GeSi3O8 (P321) was studied in MACE-MPA-0 (machine-learned potential), where its energy relative to the P3 order equals -0.047 meV/atom.

Within PBE, TiZrSi<sub>2</sub>O<sub>8</sub> (P321, trigonal) (P321-ordered, unlike-pair fraction 100%) is found to have an energy relative to the P3 order of 0.053 meV/atom.

Within rigid-ion Morse (force field), SnGeSi2O8 (P321) (P321 order with 0% unlike pairs) is found to have an energy relative to the P3 order of 2.582 meV/atom.